First-principles data

Within MACE-MPA-0 (machine-learned potential), Ba2AlBiO6 (#225) is found to have a shear modulus (Hill average) of 68.08 GPa, a Young's modulus (Hill average) of 172.2 GPa, a Poisson's ratio (Hill average) of 0.265, a longitudinal speed of sound in a polycrystal of 5.456 km/s, a transverse speed of sound in a polycrystal of 3.087 km/s and an elastic Debye temperature of 423.1 K. Cs2BiOF5 (I4mm) was studied in G0W0+BSE, where its binding energy of the lowest direct exciton equals 3.343 eV. Cd2Mg2SeTe3 (#156) was studied in PET-OMAD-S (machine-learned potential), where its volume equals 32.0 Å³ per atom. MgZnCd2S3Se (Cm) was studied in r2SCAN meta-GGA, where its static permittivity equals 8.4.